Calculated properties

Crystal, System, Functional, Electron affinity [eV]
Zn2MgP2, "film, in (11-20) orientation,, approximately 8 Å thick, indexed in the ordered unit cell, with Be on the outermost Zn sites", DFT-PBEsol, 3.74